DFT results

We ran r²SCAN on a ruthenium substitutional on carbon in 3C-SiC (charge state q = 0) and found that its distance between Ru and its 4 nearest Si neighbours is 2.17 Å and its Ru–Si bond-stretching force constant (4 nearest Si neighbours) is 19.6 eV/Å².